When the 43° (-5 -3 4)/(0 -1 3) asymmetric grain boundary in θ-CuAl2 is calculated with DFT (r2SCAN), the excess volume per area, ΔV/A is 0.04 Å.
We ran ωB97M-V//ωB97X-D3(BJ) on the gas-phase dissociation YCl2(NHtBu)⁻ → YCl2⁻ + NHtBu (remark: not checked against measurements) and found that its energy change on dissociation at 0 K is 3.48 eV.
We ran DFT (r2SCAN) on Hg substituting for Al at the Σ9 (221)[1-10] symmetric tilt grain boundary in fcc Al (one Hg atom per 0.48 nm² of boundary, pulled along its normal at 0 K with the lateral lattice held, 80-site bicrystal 5.6 Å across at its narrowest with boundaries 14 Å apart, strain counted from the clean bicrystal's length, tension positive) and found that its σnn(ε = 0%) is -1.2 GPa, its σnn(ε = 3%) is 2.4 GPa, its σnn(ε = 6%) is 4.8 GPa, its σnn(ε = 9%) is 6.5 GPa and its σnn(ε = 12%) is 7.4 GPa.
We ran DFT (r2SCAN) on H diffusion along the coincidence interface of Rh(111) with N-terminated wurtzite AlN(000-1) (4:3 coincidence cell, rotation angle 30°, AlN strained by -0.1% and -0.1%) (remark: this method missed its lab check; an idealized interface) and found that its diffusion activation energy along [-101], including any defect formation is 0.32 eV, its diffusion activation energy along [1-21], including any defect formation is 0.32 eV, its minimum activation energy over directions, referenced to bulk diffusion is -0.06 eV and its effective boundary activation energy with segregation, Qgb + E_seg, minus the bulk activation energy (lowest-Q direction) is -0.15 eV.
When a-InGaZnO (In:Ga:Zn = 1:1:2) with one O atom replaced by Cl (O site originally coordinated by two Zn (1.94, 2.00 Å), one In (2.12 Å) and one Ga (2.14 Å)) is calculated with DD-PBE0 (remark: a learned potential made the glass; not checked against measurements; one site in one model; includes a lasting rearrangement of the glass), the reaction energy for filling the oxygen vacancy with ½Cl2 (charge state 0 → +1, Fermi level at the CBM, negative if favorable) is -1.53 eV and the reaction energy for filling the oxygen vacancy with ½Cl2 (charge state +2 → +1, Fermi level at the CBM, negative if favorable) is -3.53 eV.
When an O atom (bonded to 1 N at 1.45 Å, 1 Ga at 1.97 Å and 1 In at 2.13 Å; bonded to the added N; 1.6 Å into the amorphous InGaZnO4 from the interface) at an O vacancy with added N (charge +1; 2.2 Å into the amorphous InGaZnO4 from the interface) in a stack of amorphous SiO2 on amorphous InGaZnO4 (model 2) is calculated with HSE06 ΔSCF (remark: atoms' shifts narrowly missed their lab check; one small model of the interface; includes a wider rearrangement of the stack; atoms move off their sites), the O 1s core-level shift with respect to the mean binding energy in the interior of a-InGaZnO4 without the defect is 1.40 eV.
When the Si_Ir–O_Ir pair (with O off-center) in iridium (Ir) (space group Fm-3m) (cell with 108 lattice sites, actual separation 2.97 Å, nominal site separation 2.72 Å, 1 bridging host atom, O 3-fold coordinated to Ir) is calculated with DFT (r2SCAN), the shortest O-Ir interatomic distance is 2.00 Å and the distance of the oxygen atom from its nominal lattice position is 1.10 Å.
When cleavage of the ring–SiCl2 bond in cyclo[C(CH3)(SiCl2)CHCHCHCH]*, giving (MeCp)* and SiCl2*, on the (210) face of HfSi terminated by Si (axes b < c < a) is calculated with r2SCAN+rVV10//rev-vdW-DF2 (remark: not checked against measurements), the reaction energy for separately adsorbed reactants and products is -0.52 eV.
We ran RPBE//r2SCAN+rVV10 on the etch step (*O)2SiF2 + Cl2(g) → (*O)SiClF2 + *OCl (Cl2 breaking the Si-O back bond; once the site has reacted with 1 HF) on α-cristobalite SiO2(101) with a surface F concentration of 4.9 × 10¹⁴ atoms/cm² (simulation cell of 1.63 nm²) (remark: not checked against measurements) and found that its E_ads of the reactant (negative if bound) is 0.17 eV, its reaction energy from separated reactants to product is 1.63 eV and its energy of reaction from isolated reactants to product at the most favorable site sampled is 1.52 eV.
We ran r2SCAN+rVV10 on a surface Cl atom (bonded to Al of the adsorbate; 3.0 Å above the adsorbate-free surface's top heavy atom) beside reacted AlMe2(OiPr) (split into C4H10AlClO (with Cl from the slab, with no bond to the surface) and CH3 (on Si)) on Cl-terminated Si(111) (one Cl per top-layer Si atom) (θ = 0.87 nm⁻²) (remark: other products may be lower) and found that its chlorine–aluminum bond distance to the adsorbate is 2.11 Å.
We ran HSE06 on r2SCAN geometries on a Zn atom (neighbours O at 1.94, 1.97 and 1.97 Å; H at 1.69 Å; nearest metal Zn at 2.90 Å; 1.69 Å from the defect) at two interstitial H from a split H2 (charge 0; as one H on metal and a hydroxyl; the metals nearest to either H are Zn at 1.7 Å, Zn at 1.7 Å, Zn at 2.3 Å, Zn at 2.4 Å and Zn at 2.6 Å) in amorphous In-Zn mixed oxide with a molar In-to-Zn ratio of 1:5 (remark: such values missed their lab check; a learned potential made the glass) and found that its ⁶⁷Zn quadrupole coupling constant (C_Q) is -11.7 MHz and its η (EFG) is 0.70.
We ran RPBE on rescaled r2SCAN geometries on a free-standing 1.32 nm diameter [100] nanowire of ZrSi2 (space group Cmcm) (30 atoms per repeat, as Zr10Si20) (remark: this method missed its lab check on elements' work functions; partly reconstructed from the ideal cut) and found that its work function Φ is 4.09 eV.
When the aqueous cleavage of the Si-N bond of Si(OH)3-NHSiF3 (a cluster model of silicon nitride) by OH⁻ (3 further explicit waters, etchant at 1 mol/L, associative path) is calculated with r2SCAN-D4/SMD//B3LYP-D4 (remark: this method missed its lab check; no saddle was found, so a constrained structure stands in for it), the G_rel(TS2) at 25 °C (Si–N bond rupture, isolated reactants = 0) is 34.7 kJ mol⁻¹.
We ran ωB97X-D3(BJ) on the reactant complex of the gas-phase ligand exchange Cu(P(CH3)3)(acac) + AlCl3 → Cu(P(CH3)3)Cl + Al(acac)Cl2 (singlet; acac: acetylacetonate) and found that its entropy minus the summed entropies of the isolated reactants, all at 1 bar and 298 K is -188.1 J/(mol K) and its Σq_Hirshfeld (atoms of reactant 1) is 0.31 e.
When the third transition state in the aqueous cleavage of the Si-H bond of Si(OSiH3)3-H (a cluster model of silicon's native oxide) by OH⁻ (3 further explicit waters, etchant at 1 mol/L, associative path; at this point: H transfer) is calculated with ωB97M-V/SMD//B3LYP-D4, the IAO charge on the central Si atom is 1.91 e and the leaving H atom charge (IAO) is -0.45 e.
We ran r2SCAN with semicore states on an In atom (bonded to 6 O at 2.16 to 2.32 Å) in amorphous In-Zn mixed oxide with a molar In-to-Zn ratio of 5:1 (defect-free, melt-quenched sample 5) (remark: such values missed their lab check, which had only other elements; a learned potential made the glass; the sign means little, as η is near 1) and found that its ¹¹⁵In quadrupolar coupling constant C_Q is 141 MHz.
When the point defect Sn_Al in rhombohedral lanthanum aluminate (space group R-3c) (most stable geometry for each charge state) is calculated with hybrid DFT (HSE06) (remark: rough, as the host's stress is far from linear; a charge isn't stable at this strain; not checked against measurements), the formation enthalpy change of the defect in charge state -1 with uniaxial loading along [100] to -1% strain, preferred orientation, Fermi energy at the valence-band edge is -46 meV.
We ran r2SCAN ΔSCF on r2SCAN+rVV10 geometries on an F atom (bonded to C; F-C 1.31 Å; one of 2 alike) of intact adsorbed hexafluoroacetylacetone (enol) on fluorinated m-HfO2(001) with 7.6 bridging F/nm² (θ = 0.95 nm⁻²) (remark: its lab check passed, but had no case like this; one of several forms of this termination; the surface is metastable, as it has a lower form; at best metastable, as a reacted form is lower) and found that its F 1s BE (vs. E_vac of the adsorbate-free surface, one-point calibration to experiment) is 694.31 eV.
When cubic BN (F-43m) with Se on 1.56% of the N sites (1.3×10²¹ cm⁻³) (periodic array of neutral dopants, at the undoped r2SCAN lattice, no spin-orbit coupling) is calculated with HSE06 on r2SCAN geometries (remark: not checked against measurements), the electron–dopant scattering potential (rms matrix element × cell volume) for states 1.74 Å⁻¹ apart and 0.00 eV from the band edge is 54 eV Å³.
We ran HSE06 on r2SCAN geometries on an O atom (bonded to 2 In and 1 Ga; 2.77 Å from the defect) at an O vacancy (charge 0; the missing O was bonded to 2 In and 2 Ga; nearest metals Ga at 1.3 Å, In at 1.9 Å, In at 2.2 Å, Ga at 2.6 Å and Ga at 3.6 Å) in amorphous In-Ga oxide (In:Ga = 1:1) (remark: such values missed their lab check; a learned potential made the glass) and found that its ¹⁷O quadrupolar coupling constant C_Q is 4.49 MHz.
When Co/Si-terminated CoSi(100) with one Co atom 0.9 Å below the surface replaced by Zr (optimized geometry has Zr off its nominal site) is calculated with r2SCAN+rVV10 on rescaled rev-vdW-DF2 geometries (remark: the same calculation in rev-vdW-DF2 missed its lab check on pure metals; the slab may have a lower magnetic state; the clean slab may be magnetic; run without spin, though it may be magnetic; a host atom moved far off its site), the E_sub (Zr from Zr(s), Co to FM Co(s)) is -0.36 eV.
When P21/c Hf0.5Zr0.5O2 with 12.5% of the cations replaced by Pr, charge-balanced by O vacancies at 3.12% site concentration (zero external stress, random alloy modelled by one Hf14Zr14Pr4O62 SQS) is calculated with DFT (LDA) (remark: not checked against measurements), the shortest lattice parameter of the pseudocubic cell is 5.137 Å, the intermediate edge length of the pseudocubic cell is 5.202 Å and the longest cell edge in the pseudocubic setting is 5.271 Å.
We ran LAK on r2SCAN geometries on a Zn atom (bonded to 4 O; 2.89 Å from the defect) at an O vacancy with one H 4.2 Å away (charge -1; as H on metal; the missing O was bonded to 1 Ga and 3 Zn; the metals nearest to the vacant site are Zn at 1.4 Å, Zn at 1.4 Å, Zn at 1.6 Å, Zn at 3.4 Å and Zn at 3.4 Å) in amorphous In-Ga-Zn oxide (In:Ga:Zn = 1:3:6) (remark: such values missed their lab check; a learned potential made the glass; metals trap two of the electrons, and in HSE06 such forms are almost never as stable as charge +1; the sign means little, as η is near 1) and found that its ⁶⁷Zn quadrupole coupling constant (C_Q) is 35.9 MHz.
When the etch step (*Ge)(*GeH)2GeF + HCl(g) → (*GeH)2GeClF + *GeH (HCl breaking the Ge-Ge back bond) on H-terminated Ge(110) (one H per surface Ge atom) (simulation cell of 1.36 nm²) is calculated with r2SCAN+rVV10, the Ge-Cl distance at the transition state (a bond that the reaction forms) is 2.60 Å, the Ge-H distance at the transition state (a bond that the reaction forms) is 2.16 Å, the scissile Cl–H bond length in the transition structure is 1.37 Å and the scissile Ge–Ge bond length in the transition-state geometry is 3.13 Å.